DFT results

r2SCAN+rVV10 gives AgZn2InSe4 [Pmn21] (gap: HSE06, wavelength: 1550, thickness: 500) a calculated EP at the smallest direct gap of 2.69 eV.